Simulation summary

A defect pair of Hf at the Si position and Sn at the Si position in alpha-quartz SiO₂ (charge -1, spin 1/2, about C1 symmetry, nucleus: Sn with 4 O at 1.99 to 2.06 Å, part of the defect and with the most spin) was studied in hybrid DFT (HSE06) (remark: a lower, rearranged state exists; the isotropic part lacks core polarization), where its isotropic ¹¹⁹Sn hyperfine coupling a equals -14255 MHz and its axial ¹¹⁹Sn hyperfine coupling b (A∥ = a + 2b) equals -223 MHz.
Within r²SCAN on HSE06 geometries, Tc at the Sn position in rutile SnO₂ (charge +2, spin 1/2, about D2h symmetry, nucleus: Sn with 6 O at 2.04 to 2.17 Å, 3.76 Å from the atom with the most spin, mean of 4 alike) (remark: the isotropic part lacks core polarization) is found to have an isotropic ¹¹⁹Sn hyperfine coupling a of -76.4 MHz and an axial ¹¹⁹Sn hyperfine coupling b (A∥ = a + 2b) of -4.74 MHz.
A defect pair of a substitutional S impurity and a substitutional Sn impurity in diamond cubic Si (charge +1, spin 1/2, about C3v symmetry, nucleus: Sn with 3 Si at 2.53 Å and 1 S at 2.65 Å, part of the defect, 4.03 Å from the atom with the most spin) was studied in hybrid DFT (HSE06) (remark: probably depends on the cell's size; the isotropic part lacks core polarization), where its isotropic ¹¹⁹Sn hyperfine coupling a equals -13.8 MHz and its axial ¹¹⁹Sn hyperfine coupling b (A∥ = a + 2b) equals -54.1 MHz.